| compound | case | functional | remark | initial-state oxygen 1s core-electron binding energy minus its mean value in the film without defects [eV] | initial-state O 1s core-level binding energy shift relative to the same atom in the defect-free structure [eV] |
|---|---|---|---|---|---|
| InGaZnO4 with an amorphous structure | O atom (bonded to 1 In, 1 Ga and 1 Zn; 3.05 Å from the defect) at an O vacancy holding one H (charge +1; as H on metal; the missing O was bonded to 2 Ga and 1 Zn; nearest metals Ga at 1.8 Å, Zn at 2.0 Å, Ga at 2.8 Å, In at 2.9 Å and In at 3.4 Å) | DFT (r2SCAN) | not checked against measurements; a learned potential made the glass; includes a lasting rearrangement of the glass; without the cell's charged background, about 0.2 eV higher per unit of positive charge; with the core hole its sign may differ | 0.38 | -0.01 |